First-principles data

compound & system & theory & on-site force constant of V (softest direction) [eV/Å²] & on-site force constant of V (intermediate direction) [eV/Å²] & on-site force constant of V (stiffest direction) [eV/Å²] \\
\hline
zinc oxide & vanadium atom occupying a Zn lattice site, +1 charge state with 2 unpaired e⁻ & r²SCAN & 17.4 & 20.3 & 20.3 \\